First-principles data

- In substituting for one Ru atom at a depth of 4.2 Å in Ru/Si-terminated RuSi(110) (CsCl structure): r²SCAN+rVV10 on rescaled rev-vdW-DF2 geometries (remark: the same calculation in rev-vdW-DF2 missed its lab check on pure metals) substitution energy of In for Ru (In referenced to gas-phase InH₃ minus 3/2 H₂, Ru to solid Ru) 2.76 eV
- 2H-MoSe₂ (P63/mmc) substitutionally doped with niobium to 6.7×10²⁰ cm⁻³ (4.17% of the molybdenum sites), bulk layered compound, periodic impurities in the neutral charge state, lattice vectors from r2SCAN+rVV10 before doping, SOC off: TASK on r²SCAN+rVV10 geometries (remark: the same calculation in HSE06 missed its lab check; the sampled k-points may miss some valleys) conductivity effective mass of the undoped host with an equal hole concentration in jellium 0.951 m₀, unscreened plasmon energy of the undoped host at matched hole density in a homogeneous neutralizing background 0.988 eV
- amorphous In-Ga-Zn-O (In:Ga:Zn = 3:1:2), In atom (neighbours O at 2.03, 2.10, 2.11 and 2.13 Å; nearest metal Zn at 2.99 Å; 2.29 Å from the defect) at an O vacancy (charge +1; the missing O was bonded to 3 In; nearest metals In at 2.1 Å, In at 2.3 Å, In at 3.0 Å, Zn at 3.4 Å and Zn at 3.4 Å): r²SCAN (remark: a learned potential made the glass; it may ionize in a larger cell; this form is never the stable one in HSE06) integrated s spin density within the atom's PAW sphere 0.015 electrons, p-orbital spin population in the atom's PAW sphere 0.007 electrons, l = 2 spin population in the atom's PAW augmentation sphere 0.005 electrons
- cubic diamond (C), F in an interstitial position, charge 0, 1 unpaired e⁻, defect conc. 1E20/cm³: r²SCAN + T-matrix and Boltzmann transport (remark: this method missed its lab check; leaves out scattering by the defect's spin or reorientation; rough, as an atom is too loosely held to be harmonic) lattice thermal conductivity κ_L at 200 K 1130 W/(m·K), lattice thermal conductivity κ_L at 400 K 685 W/(m·K), lattice thermal conductivity κ_L at 600 K 535 W/(m·K)
- amorphous HfO₂ with 6.7 OH/nm², reaction [C2H5O]* + MoCl5 → Cl* + [C2H5O]MoCl4 at a full inhibitor layer of ethanol (bound by EtOH + OH* → C2H5O* + H2O; 5.9 per nm²), 1.19 nm² supercell, gas pressure 10 Pa: transition-state theory on HSE06-D3(BJ)//r²SCAN+rVV10 (remark: not checked against measurements; an unconfirmed saddle; its electronic state is in doubt; one patch of a glass that a learned potential made; with estimated vibrations) log10 of the surface reaction rate constant relative to the adsorbed state, k in s⁻¹, T = 400 °C 2.6
- hydrogen-terminated silicon (100)-(2×1) with singly capped dimer atoms and 5.1 × 10¹⁴ cm⁻² of fluorine in place of hydrogen, recoil ejection of F from the surface, 6.846 eV primary knock-on atom F in the topmost position, 1 F–Si bond to the slab, directed along the normal toward vacuum, 1.18 nm² cell, 0 K, one simulation: r²SCAN molecular dynamics rise in potential energy 6.76 fs into the simulation 1.61 eV, rise in potential energy 14.92 fs into the simulation 3.32 eV, rise in potential energy 23.92 fs into the simulation 4.43 eV, rise in potential energy 35.92 fs into the simulation 5.24 eV, rise in potential energy 52.42 fs into the simulation 5.73 eV
- R3m InGaZnO₄ with 25% of the Zn atoms replaced by Sb (3.1×10²¹ cm⁻³), host crystal with unmixed Ga and Zn layers at its undoped r2SCAN lattice constants, regularly spaced neutral dopants on sites with mirror symmetry only, without spin-orbit effects: LAK on r²SCAN geometries (remark: not checked against measurements; its carriers are neither clearly free nor bound; the conduction band edge is ill-defined) shift with doping of the lowest-lying state of the split conduction band minimum (CBM) -1.492 eV, spectral weight of the lowest CBM-derived level 48 %, dopant-induced shift of the second-lowest CBM sublevel 0.924 eV, Bloch spectral weight of the next-to-lowest level of the split CB edge 48 %
- product complex of the gas-phase ligand exchange Nb((CH3)3CN)(N(CH3)2)3 + AlH3 → NbH((CH3)3CN)(N(CH3)2)2 + AlH2(N(CH3)2), multiplicity = 1: ωB97X-D3(BJ) aluminum–nitrogen distance for the bond that the reaction forms 1.92 Å, MBO(Al–N) for the bond formed during the reaction 0.67